First-principles data

compound; space group; system; theory; remark; result
clean GaN(10-10); -; "surface Ga atom (bonded to 3 N, and to O of the adsorbate; level with the adsorbate-free surface's top heavy atom) beside intact adsorbed O3, surface coverage 1.01 nm⁻²"; r2SCAN ΔSCF on r2SCAN+rVV10 geometries; "its lab check passed, but had no case like this; its calibration, in a metal, may not carry over; at best metastable, as a reacted form is lower"; E_B(Ga 2p3/2) (adsorbate-free surface E_vac = 0, calibrated to one experimental line) 1122.01 eV
aqueous [Ce(NO3)(H2O)8]³⁺; -; "tricapped trigonal prismatic, singlet, ligand bound by 1 O; ligand, in any protonation state: nitrate"; B3LYP-D4/C-PCM with 12 explicit outer waters; -; "average distance between Ce and the ligand's coordinating O 2.449 Å; ⟨r(Ce–OH2)⟩ 2.457 Å; no. of H-bonds donated to outer H₂O 14; number of H-bonds accepted by the solute from the outer waters 3"
clean (0001) surface of ruthenium; -; "F atom (bonded to 3 Ru of the surface; one of 3 alike) of reacted ClF3 (split into Cl (on Ru) and 3 × F (on Ru)), surface coverage 0.99 nm⁻²"; r2SCAN ΔSCF on r2SCAN+rVV10 geometries; "not checked against measurements; other products may be lower"; "ΔE_B(F 1s) + Φ(adsorbate-free surface), relative to the average over 3 F bonded to Cl in gaseous ClF3 -4.94 eV; initial-state part of the F 1s shift (relative to F bonded to Cl in gaseous ClF3, a mean over 3 such atoms, after adding the adsorbate-free surface's work function) -1.44 eV; final-state (screening) part of the F 1s shift (relative to F bonded to Cl in gaseous ClF3, a mean over 3 such atoms, after adding the adsorbate-free surface's work function) -3.50 eV"
amorphous Ga-Zn oxide (Ga:Zn = 2:1); -; "O atom (bonded to 3 Ga; 3.03 Å from the defect) at an O vacancy holding one H (charge +1; as H on metal; the missing O was bonded to 2 Ga and 2 Zn; nearest metals Ga at 2.2 Å, Zn at 2.4 Å, Ga at 2.4 Å, Zn at 2.6 Å and Ga at 3.5 Å)"; HSE06 on r2SCAN geometries; "such values missed their lab check; a learned potential made the glass"; NQCC C_Q for ¹⁷O 6.52 MHz
Cl in bcc W at the Σ = 3 symmetric tilt boundary, GB plane (112), rotation axis [1-10]; -; minimum-energy interstitial configuration, one solute per 0.74 nm²; r²SCAN; this method missed its lab check; E_seg relative to a substitutional site in bulk W (negative if bound) 1.05 eV
N2OSi2; No. 36; C-C pair (C_N–C_N), charge +2, atom: C with 1 C at 1.42 Å and 3 Si at 1.88 to 1.94 Å, part of the defect; PBEsol ΔSCF on r2SCAN geometries; "such values missed their lab check; less sure, as charge may have moved towards the hole"; ΔE_B(C 1s) relative to C_N (q = -1) 5.08 eV
W on Ga's site with added H near the interface of amorphous Al2O3 on β-Ga2O3(-201); -; at a depth of 2.3 Å inside the β-Ga2O3, measured from interface 1; HSE; "one site in one model; the passivant doesn't stay bonded at the defect; its depth differs with its charge; not checked against measurements"; "binding energy (positive if bound) relative to interstitial H 4.3 Å into the β-Ga2O3 (Fermi level at the VBM of β-Ga2O3) -0.02 eV; binding energy (positive if bound) relative to interstitial H 4.3 Å into the β-Ga2O3 (Fermi level at mid-gap of β-Ga2O3) -0.02 eV; binding energy (positive if bound) relative to interstitial H 4.3 Å into the β-Ga2O3 (Fermi level at the CBM of β-Ga2O3) 0.20 eV"
gas-phase reaction GeH(NH2)3 + NH3 → Ge(NH2)4 + H2; -; -; transition-state theory with Eckart tunneling on CCSD(T)//ωB97X-D3(BJ); "the same calculation in ωB97M-V missed its lab check on rates; its basis overbinds saddles with such heavy atoms, so the barrier is probably too low"; "log10 of the high-pressure-limit rate constant (cm³ molecule⁻¹ s⁻¹) at 100 °C -36.9; log10 of the high-pressure-limit rate constant (cm³ molecule⁻¹ s⁻¹) at 200 °C -32.2; log10 of the high-pressure-limit rate constant (cm³ molecule⁻¹ s⁻¹) at 300 °C -29.0; log10 of the high-pressure-limit rate constant (cm³ molecule⁻¹ s⁻¹) at 400 °C -26.8"
rutile O2Ti; No. 136; Tc dopant on a Ti site, charge -2, spin 3/2, about Cs symmetry, nucleus: Ti with 6 O at 2.00 to 2.03 Å, 3.58 Å from the atom with the most spin; r2SCAN on HSE06 geometries; this charge is never the stable one; ∫(ρ↑ − ρ↓) dV over the atom's Voronoi cell 0.519 electrons
amorphous oxide of In and Zn in the atomic ratio 1:5; -; "O atom (bonded to 4 Zn; 2.88 Å from the defect) at an O vacancy with one H 4.0 Å away (charge -1; as H on metal; the missing O was bonded to 4 Zn; the metals nearest to the vacant site are In at 1.9 Å, Zn at 2.0 Å, Zn at 2.0 Å, Zn at 2.0 Å and In at 3.2 Å)"; r²SCAN; "such values missed their lab check; a learned potential made the glass; it may ionize in a larger cell; metals trap two of the electrons, and in HSE06 such forms are almost never as stable as charge +1"; "NQCC C_Q for ¹⁷O -1.65 MHz; EFG tensor asymmetry 0.82"
RuAl intermetallic; No. 221; Sb dopant on an Al site, chemical potentials bounded by the elemental phases or spontaneous vacancy formation, competing compounds not considered; PBEsol on r2SCAN geometries; not checked against measurements; "Sb impurity formation energy in the Ru-rich limit, referenced to bulk Sb -0.41 eV; Sb impurity formation energy in the Al-rich limit, referenced to bulk Sb 0.84 eV"
B–O bond cleavage in B(OH)2-OSi(OH)3 (a borosilicate glass cluster model) by H3PO4 in aqueous solution; -; 4 added explicit waters, c(etchant) = 1 mol/L, along the associative path; r2SCAN-D4/SMD//B3LYP-D4; this method missed its lab check; "Gibbs free energy barrier at 25 °C (largest rise from the reactants or any preceding minimum) 46.8 kJ mol⁻¹; common logarithm of the transition-state theory (TST) rate per bond per second in 1 molar etchant at 25 °C 4.6"
rhombohedral Bi2Se3; -; C dopant on a Bi site; DD-RSH-CAM + a hydrogenic model with r2SCAN's band mass; "spin-orbit coupling matters here, and is left out; this method missed its lab check"; "ε(0/+) − E_v 0.75 eV; E_c − ε(0/+) 0.00 eV"
α-quartz SiO2; P3221; vacancy of O next to a vacancy of Si, in its lowest form at each charge; r²SCAN; "depends on the cell's size; not checked against measurements"; "lowest principal value of the force dipole tensor at defect charge q = 0 (positive when it dilates the crystal) -30.0 eV; intermediate eigenvalue of the elastic dipole tensor in charge state 0 (positive for lattice expansion) -4.9 eV; maximum eigenvalue of the elastic dipole tensor P_ij for q = 0 (positive = expansive) 13.6 eV"
an uncharged 180° domain wall in an NbOI2-type monolayer of NbOFCl (Cl and F on alternate bridges, with the metals paired across Cl); -; started within a pair of chains, two walls per 4 cells; GGA-PBEsol; "not checked against measurements; the wall may be at a saddle, and functionals differ widely"; "domain wall formation energy (< 0 when stripe domains are lower in energy) -1.34 meV/Å; wall width w from the largest gradient between rows 2.8 Å; max. polar off-centering between DWs divided by the monodomain value 1.03"
amorphous oxide of In and Ga in the atomic ratio 1:5; -; "O atom (of a hydroxyl; neighbours Ga at 2.02 Å (which has 5 O), Ga at 2.03 Å (5 O); H at 0.973 Å; 0.97 Å from the defect) at interstitial H (charge -1; as a hydroxyl; nearest metals Ga at 2.3 Å, Ga at 2.5 Å, Ga at 2.6 Å, Ga at 2.7 Å and Ga at 2.9 Å)"; LAK ΔSCF on r2SCAN geometries; "a learned potential made the glass; metals trap two of the electrons, and in HSE06 such forms are almost never as stable as charge +1; includes a lasting rearrangement of the glass; without the cell's charged background, about 0.2 eV higher per unit of positive charge"; E_B(O 1s) − ⟨E_B(O 1s, defect-free film)⟩ 0.66 eV
ordered Hf0.5Zr0.5O2; No. 7; Al-La pair (Al_Hf–La_Hf), polar orthorhombic phase, Hf and Zr in alternate (001) planes, charge -1, spin 1/2, about C1 symmetry, nucleus: O with 2 Hf at 2.05 to 2.13 Å and 1 Zr at 2.17 Å, 4.86 Å from the atom with the most spin; DD-PBE0 on HSE06 geometries; this charge is never the stable one; "isotropic hyperfine parameter a for ¹⁷O -3.54 MHz; anisotropic ¹⁷O hyperfine coupling constant b (A∥ = a + 2b) -3.50 MHz; ¹⁷O C_Q 1.26 MHz; ∫(ρ↑ − ρ↓) dV over the atom's Voronoi cell 0.020 electrons"
BP (F-43m) with Si on 1.56% of the B sites (6.7×10²⁰ cm⁻³); -; periodic array of neutral dopants, at the undoped r2SCAN lattice, no spin-orbit coupling; LAK on r2SCAN geometries; not checked against measurements; free electrons per dopant 1
hydroxylated monoclinic HfO2(-111), with 2.3 terminal OH, 2.3 bridging OH and 2.3 H2O per nm²; -; "C atom (bonded to 3 H and N; one of 4 alike) of intact adsorbed Hf(NEtMe)4, coverage 0.76 per nm²"; HSE06 ΔSCF on r2SCAN+rVV10 geometries; "not checked against measurements; at best metastable, as a reacted form is lower; a bond of the surface opens"; C 1s CLS referenced to C bonded to 3 H and N in free Hf(NMeEt)4, average of 4 like atoms -0.85 eV
cubic O3Y2; No. 206; O-vacancy-assisted migration of O-site Cl, path: the lowest for long-range travel, charge +1; r²SCAN; "a change of spin could lower the barrier; a rival form or path lies close; not checked against measurements"; "migration volume (positive if pressure raises the barrier) 1.5 Å³; minimum ∂E_m/∂ε_biax over orientations, (001) plane, tensile strain positive -84 meV/%; dE_m/dε for in-plane biaxial strain, (001) plane (ε > 0 in tension, max. over orientations) 57 meV/%; (∂E_m/∂ε)_min over orientations, uniaxial stress along [110], tension positive -96 meV/%; maximum strain derivative of the migration barrier over orientations, uniaxial stress along [110] (tensile strain positive) 86 meV/%"
a-Al2O3 functionalized with OH at 7.2 groups/nm²; -; "O atom (bonded to C, and to Al of the surface; accepting an H bond from O) of intact adsorbed 2,2,6,6-tetramethyl-3,5-heptanedione (enol), surface coverage 0.45 nm⁻²"; r2SCAN+rVV10; "one small patch, and a learned potential made the glass; the surface is metastable, as it has a lower form"; "O–C bond length 1.26 Å; O–Al bond length to the surface 1.89 Å; H···A hydrogen-bond length (accepted from O) 2.04 Å; height relative to the topmost heavy atom of the surface before adsorption -0.1 Å"
Mg+Hf co-substituted rocksalt Al0.75Sc0.25N (cation-site fractions: 4.17% Mg, 4.17% Hf); -; relaxed lattice parameters and positions (zero stress), one Al32Sc12Hf2Mg2N48 SQS, no configurational averaging; LDA; not checked against measurements; lattice constant a 4.173 Å
InF3 (bulk); R-3c; etch reaction InF3(s) + 2 H2O(g) → InF(OH)2(g) + 2 HF(g); rev-vdW-DF2//r2SCAN+rVV10; only r2SCAN+rVV10 has a lab check's verdict; ΔE_overall per atom removed 3.37 eV
RuSi; Pm-3m; Ag migration by the vacancy mechanism, on Ru's site, paired with a vacancy of Ru, rich limits set by the pure elements or spontaneous vacancies, ignoring other compounds; PBEsol on r2SCAN geometries; "the same calculation in r2SCAN missed its lab check; may not be converged with the cell's size; an upper bound; diffusion in real samples may be far faster"; "Ru-rich activation energy for diffusion via equilibrium vacancies 4.95 eV; Si-rich activation energy for diffusion via equilibrium vacancies 4.03 eV"